Computed values

N diffusing outward at the Mo(110) surface, adsorbed nitrogen at 10.7 atoms per nm² (6 per cell), only the most loosely bound atom below the surface, moving from its most favorable site between 2.15 and 4.3 Å deep to the most favorable one at most 2.15 Å deep
functional: BEEF-vdW on rescaled rev-vdW-DF2 geometries
remark: not checked against measurements; a whole plane shifted sideways, so it may depend on the slab's size
ZPE-uncorrected overall barrier: 0.94 eV

single Bi atom on freestanding monolayer h-BN with one B vacancy
functional: RPBE on r²SCAN+rVV10 geometries
remark: the same calculation in r2SCAN+rVV10 missed its lab check
depth of the deepest binding site below the free-atom energy (positive if bound): 6.69 eV
lowest-energy-site energy with respect to an adatom on the pristine monolayer: -6.80 eV

F⁻ attack on a Si(OH)<sub>2</sub>F-OSiH<sub>3</sub> cluster representing SiO<sub>2</sub> with Si–O bond rupture in aqueous medium, 3 additional explicit water molecules, 1 M etchant, associative mechanism
functional: PBE0-D3(BJ)/SMD//B3LYP-D4
remark: this method missed its lab check
ΔG‡(25 °C, largest rise from reactants or any earlier minimum): 58.6 kJ mol⁻¹
log₁₀(k<sub>TST</sub>/s⁻¹) per bond (25 °C, [etchant] = 1 M): 2.5

amorphous indium gallium zinc oxide with an atomic ratio of In:Ga:Zn = 10:1:1, O atom (bonded to 4 In; to 3 In without the defect; 2.57 Å from the defect) at interstitial H (charge -1; as H on metal; nearest metals In at 1.9 Å, In at 2.3 Å, In at 2.9 Å, Ga at 3.1 Å and Ga at 3.4 Å)
functional: r²SCAN
remark: such values missed their lab check; a learned potential made the glass; usually not the lowest form at this charge; the sign means little, as η is near 1
C_Q(¹⁷O): -1.32 MHz
η (EFG): 0.93

hydrogenated a-SiCN containing 39 atom % H (Si<sub>36</sub>N<sub>22</sub>C<sub>28</sub>H<sub>54</sub> supercell), reaction Si-C + H2S → Si-SH + H-C of one molecule with one Si-C bond, lowest among the bonds of this kind examined
functional: PBE0-D3(BJ) on r²SCAN+rVV10 geometries
remark: the same calculation in r2SCAN+rVV10 missed its lab check on reaction energies; the glass is a bond-switching model
net reaction energy E<sub>rxn</sub> (reference: molecule in vacuum and empty glass matrix, negative values favorable): -1.75 eV

AlH2I adsorbed on Al/Sc-terminated Al3Sc(111)
functional: detailed balance with unit sticking on rev-vdW-DF2
remark: this method missed its lab check on binding energies; some starts fell apart, so it may be short-lived
common logarithm of the desorption rate coefficient k<sub>des</sub> in s⁻¹ at 200 °C: -3.0
common logarithm of the desorption rate coefficient k<sub>des</sub> in s⁻¹ at 300 °C: 0.4
common logarithm of the desorption rate coefficient k<sub>des</sub> in s⁻¹ at 400 °C: 2.7

Ta(NH<sub>3</sub>)Br(ads) → Ta(NH<sub>3</sub>)(ads) + Br(ads) on ε-TaN(10-11) (N termination)
functional: r²SCAN+rVV10//rev-vdW-DF2
remark: the same calculation in rev-vdW-DF2 missed its lab check
E<sub>a</sub> from the adsorbed reactant: 0.32 eV

Ta interstitial in a-WSi<sub>2</sub>, relaxed from the largest voids, site-averaged
functional: r²SCAN
remark: this method missed its lab check; a learned potential made the glass; single hops understate the barrier to diffusion
activation energy of the lowest-barrier elementary jump: 1.48 eV
dissolution energy at the saddle point of the lowest-barrier hop, relative to bulk Ta: 1.00 eV

clean TiN (100) facet, reaction [C5H9O2]* + MoCl5 → Cl* + [C5H9O2]MoCl4* at a full inhibitor layer of pivalic acid (bound by tBuCOOH → C5H9O2* + ½ H2; 3.9 per nm²), A = 1.78 nm², P = 10 Pa
functional: transition-state theory on optB88-vdW//r²SCAN+rVV10
remark: not checked against measurements; each molecule is taken to wait as the bound ion; from a constrained structure, not a true saddle; the adsorbed precursor is ionized, so this holds only at about one per cell; the final products' energy is unknown; the reference layer relaxed to a lower form; with estimated vibrations
log10 of the net rate per site in s⁻¹ at 250 °C, ignoring competing reactions: -27.0
log10 of the net rate per site in s⁻¹ at 400 °C, ignoring competing reactions: -21.2
log10 of the net rate per site in s⁻¹ at 550 °C, ignoring competing reactions: -17.7

amorphous SiO2 with 4.1 OH per nm², band of the N-C stretch of CH2 bonded to C and N (mixed with the N-C stretch of CH3 bonded to N; skeletal bend at Hf bonded to three N and O; one mode per cell) at the reacting site before the step O-H* + O-Hf(NEtMe)3* → (O)2Hf(NEtMe)2* + HNEtMe (earlier: Hf(NEtMe)4 binds at O-H and loses NEtMe as HNEtMe), 1.5 nm² cell
functional: r²SCAN+rVV10
remark: such values missed their lab check in r2SCAN+rVV10; one small patch, and a learned potential made the glass
harmonic vibrational wavenumber ν̃: 1169 cm^-1

O-covered Ir(111) (0.25 ML, fcc sites, 2×2), C atom (bonded to N and 2 C; C-N 1.36 Å, C-C 1.40 to 1.41 Å) of intact adsorbed benzotriazole, surface coverage 0.98 nm⁻²
functional: r²SCAN ΔSCF on r²SCAN+rVV10 geometries
remark: not checked against measurements
core-level C 1s binding-energy shift (relative to C bonded to N and 2 C in gaseous benzotriazole, 1.38, 1.40 and 1.41 Å from its heavy neighbours, after adding the adsorbate-free surface's work function): -0.16 eV
initial-state part of the C 1s shift (relative to C bonded to N and 2 C in gaseous benzotriazole, 1.38, 1.40 and 1.41 Å from its heavy neighbours, after adding the adsorbate-free surface's work function): 1.64 eV
final-state (screening) part of the C 1s shift (relative to C bonded to N and 2 C in gaseous benzotriazole, 1.38, 1.40 and 1.41 Å from its heavy neighbours, after adding the adsorbate-free surface's work function): -1.80 eV

wurtzite-type Al<sub>0.75</sub>Sc<sub>0.25</sub>N substituted with zinc on 18.8% of the cation sites and compensating nitrogen vacancies on 6.25% of the nitrogen sites, cell and ions relaxed to zero stress, one Al<sub>27</sub>Sc<sub>12</sub>Zn<sub>9</sub>N<sub>45</sub> SQS cell, single ferroelectric domain
functional: r²SCAN+rVV10
e33 (clamped-ion): -0.43 C m⁻²
ionic contribution to the piezoelectric coefficient e33: 2.62 C m⁻²
C33 (clamped-ion): 337 GPa